DFT results

Q: What does PET-MAD-S 1.6 (machine-learned potential) give for a neutral N monovacancy (V_N) (next to 6 Ti) in ordered Zr0.2Ti0.8N [C2/m] (30-atom cell, chemical potentials of the pure elements)?
A: The formation enthalpy is 2.77 eV.

Q: What does r2SCAN+D3(BJ)-ATM give for MoW2Si4Ge2 [C2]?
A: The excess enthalpy over a mechanical mixture of C222 W2MoSi6 and C222 W2MoGe6 is 30.88 meV atom⁻¹.

Task: estimate the PBE result for a Ga dopant on a Co site (Ga_Co) in AlCo4SiO8 [I-4m2] (1 of 8 replaced).
Answer: mean density of states in a window of roughly ±0.4 eV centred on EF 0.459 states/eV per atom, spin polarisation in the vicinity of the Fermi level -94.17 %, total magnetic moment per cell 22 μB and maximum local spin moment 2.590 μB

Task: estimate the AM05 result for Cd2TiSnO6 [R3] (remark: doubtful: it includes the strain energy of another functional's geometry).
Answer: heat of formation -1.80 eV/atom

Task: estimate the PBEsol result for a S dopant on a P site (S_P) (next to 2 Nb and 4 Ta) in ordered Ta0.5Nb0.5P [Pmm2] (S doping level: 25%) (remark: doubtful: the average over energy may be far from the value at the Fermi level itself, and can even change the other way).
Answer: mean density of states in a window of roughly ±0.4 eV centred on EF 0.294 states/eV per atom

Q: What does HSE06@PBE give for the (11-20) surface plane of SnPbSSe [R3m] (10.7 Å thick film)?
A: The VBM depth below vacuum is 4.76 eV.

Task: estimate the PBE+D3(BJ) result for the (010) surface plane of ordered Sb2Se0.5Te2.5 [Cm] (6.3 Å thick film).
Answer: work function φ 4.26 eV

Q: What does LDA give for the (001) surface plane of CuNi3Pt2 [P2/m] (18.7 Å thick film)?
A: The work function φ is 5.75 eV.

Task: estimate the revPBE result for the (001) surface plane of CoIrSi2 [P2_1] (9.2 Å thick film) (remark: doubtful: it includes the strain energy of another functional's geometry).
Answer: surface energy per unit area 1.32 J m-2

Q: What does r²SCAN give for SnMn3 [P6_3/mmc]?
A: The magnetic moment per atom is 2.07 μB per atom.

Q: What does PBEsol give for a (110)-oriented slab of Ta (thickness ~14 Å, Au replacing the outermost Ta atoms)?
A: The mean nearest-neighbour (NN) spacing is 2.782 Å, the thickness d from the bottommost to the topmost atom is 11.33 Å and the nearest-neighbour separation between a substitutional atom and the host film is 2.769 Å.

Q: What does PBEsol give for a (110)-oriented slab of Ru2NbTi (thickness ~9 Å, Co replacing the outermost Ru atoms)?
A: The work function φ is 4.18 eV.

Task: estimate the r2SCAN+rVV10 result for a sheet of MoSSe [P63mc] (2 layers).
Answer: calculated lowest direct bandgap 1.176 eV

Task: estimate the PBE+D3(BJ) result for a P dopant on a Se site (P_Se) (site 4 of 6) in WNbSe3Te [Pm] (P doping level: 8.33%).
Answer: cell length a 5.884 Å, b-axis lattice constant 3.364 Å, lattice constant c 13.03 Å, ⟨d⟩ from the doped site to its 3 NNs 2.435 Å and volumetric strain based on volume per atom -0.519 %

Q: What does HSE06 give for Ag2Na3Cl5 [Immm]?
A: The calculated maximum gap around the Fermi energy is 3.517 eV and the calculated gap between the highest occupied and lowest unoccupied levels is 3.517 eV.

Task: estimate the PBEsol result for WV2C3 [P-62c].
Answer: cell length a 4.916 Å, lattice constant c 5.437 Å, crystallographic density Dx 9.390 g/cm^3, mean nearest-neighbour (NN) spacing 2.123 Å and separation of the closest pair of atoms 2.116 Å